First-principles data

monoclinic Ta$_{12}$Y$_4$O$_{35}$S (space group Cm) (temperature: 300) was studied in PET-OMAD, anharmonic (SCPH), static frequency at 300 K, on a structure that the potential relaxed and DFT didn't, where its static-limit frequency of the softest q = 0 optical phonon at 300 K from SCPH with a machine-learned force field equals 49 cm-1.

tetragonal AgPN$_2$ (space group I$\bar{4}$2d) (temperature: 300) was studied in PET-OMAD, anharmonic (SCPH), static frequency at 300 K, on a structure that the potential relaxed and DFT didn't, where its static-limit frequency of the softest q = 0 optical phonon at 300 K from SCPH with a machine-learned force field equals 91 cm-1.

Within PET-OMAD, anharmonic (SCPH), static frequency at 300 K, on a structure that the potential relaxed and DFT didn't, tetragonal Hg$_2$AgBSe$_4$ (space group I$\bar{4}$) (temperature: 300) is found to have a static-limit frequency of the softest q = 0 optical phonon at 300 K from SCPH with a machine-learned force field of 20 cm-1.